Calculated properties

Calculations on the recoil ejection of HCl from the surface of rearranged form of amorphous Al2O3 with OH, then modified (added HCl: 7.2 per nm²) (kick along the outward normal to the group HCl as a whole, which has no covalent bonds to the surface and whose Cl is outermost, 1.11 nm² cell at 0 K, one trajectory after a recoil of 0.3336 eV) with r²SCAN molecular dynamics (remark: may be off, as the trajectory didn't conserve energy well; a learned potential made the glass) yield a largest displacement in the slab (as the HCl comes clear) of 1.07 Å.

With PBE0-D3(BJ) on r²SCAN+rVV10 geometries, we obtain for the reaction In-O + HBr → In-Br + H-O of one molecule with one In-O bond in amorphous In2O3 (at one 2.23 Å bond picked as typical, with the attacked In bonded to 6 O, and the leaving O to 4 In at angles of 101°, 103° and 114° to the bond) (remark: the same calculation in r2SCAN+rVV10 missed its lab check on reaction energies; a learned potential made the glass; other bonds change too; the search is unsure in glasses with a metal; the molecule falls apart with no barrier; the attacked bond doesn't fully break; the gap nearly closes, so one determinant may be unreliable) a reaction energy (from the free gas and the empty glass, negative if favourable) of 1.04 eV.

With PBEsol, we obtain for RuSi (Pm-3m) (in tension along [221], other stresses relaxed) a true tensile stress (at 1% tensile strain) of 2.22 GPa, a true tensile stress (at 2.5% tensile strain) of 5.69 GPa and a true tensile stress (at 5% tensile strain) of 10.9 GPa.

With rev-vdW-DF2, we obtain for the loss of one H atom from adsorbed HCO to the Hf/N-terminated HfN(100) surface, leaving CO* and H* (remark: not checked against measurements) a reaction energy (each species adsorbed separately) of 0.32 eV.

With r2SCAN, we obtain for Ir migration by the vacancy mechanism in MoC (P-6m2) (on Mo's site, paired with a vacancy of Mo) (remark: not checked against measurements) a solute-vacancy binding energy (positive if they attract) of 0.55 eV.

Calculations on the etch step (*Ge)SiF3 + HCl(g) → *GeH + SiClF3(g) (HCl breaking the last Si-Ge back bond) on H-terminated Ge(111) (one H per surface Ge atom) (periodic slab with a lateral area of 1.25 nm²) with RPBE//r²SCAN+rVV10 (remark: r2SCAN+rVV10 missed its lab check on barriers) yield an activation barrier (from the adsorbed state) of 1.74 eV, a transition-state energy (relative to the separated reactants) of 1.79 eV, a reverse barrier (from the adsorbed products) of 2.32 eV and an overall barrier (largest rise from any state to a later one, desorption included) of 1.79 eV.

With HSE06, we obtain for Re_Ga in wurtzite gallium(III) nitride (charge +1, spin 1/2, about Cs symmetry, nucleus: Ga with 4 N at 1.94 to 1.97 Å, 3.34 Å from the atom with the most spin) (remark: the isotropic part lacks core polarization) an isotropic ⁶⁹Ga hyperfine coupling a of -7.69 MHz and an axial ⁶⁹Ga hyperfine coupling b (A∥ = a + 2b) of -0.43 MHz.

Calculations on the v_B–Hᵢ center in c-boron nitride (charge +1, spin 3/2, about C3v symmetry, nucleus: B with 4 N at 1.53 to 1.57 Å, 1.53 Å from the atom with the most spin, mean of 6 alike) with PBEsol on HSE06 geometries (remark: a state with opposed spins is lower; not HSE06's ground state; not a gapped ground state in this method) yield an isotropic ¹¹B hyperfine coupling a of -4.38 MHz, an axial ¹¹B hyperfine coupling b (A∥ = a + 2b) of 0.78 MHz, a quadrupole coupling eQVzz/h of ¹¹B of 0.28 MHz and a net spin on the atom (in its Voronoi cell) of 0.002 electrons.